Computed values

Task: estimate the DFT (PBE) result for half-Heusler MnPdSb in F-43m.
Answer: ρ 7.81 g cm⁻³, energy relative to the most stable decomposition products 52 meV per atom, cohesive energy (E_coh) 3.67 eV per atom and density of states at the Fermi level 0.31 per eV per atom

Q: What does HSE06 hybrid DFT give for tetragonal SnAg2Br2F4 in No. 139?
A: The calculated direct band gap is 1.33 eV.

Task: estimate the r2SCAN meta-GGA result for tetragonal Rh2LaGe2 in No. 129.
Answer: formation energy from the elements -0.95 eV per atom

Q: What does DFT (PBE) give for tetragonal InIr2Y2 in No. 127?
A: The incompressibility is 105 GPa.

Task: estimate the r2SCAN meta-GGA result for rhombohedral LaRb3Br6 in No. 167.
Answer: ρ 3.44 g cm⁻³, energy relative to the most stable decomposition products 28 meV per atom and cohesive energy (E_coh) 3.54 eV per atom

Q: What does r2SCAN meta-GGA give for triclinic Sr2Sc2B4O11 in No. 2?
A: The ρ is 3.65 g cm⁻³, the energy relative to the most stable decomposition products is 0 meV per atom and the cohesive energy (E_coh) is 6.73 eV per atom.

Task: estimate the r2SCAN meta-GGA result for rhombohedral HgRbI3 in No. 148.
Answer: formation energy from the elements -0.83 eV per atom

Task: estimate the r2SCAN meta-GGA result for trigonal EuGeSi in No. 164.
Answer: net magnetic moment μ 0.00 Bohr magnetons per atom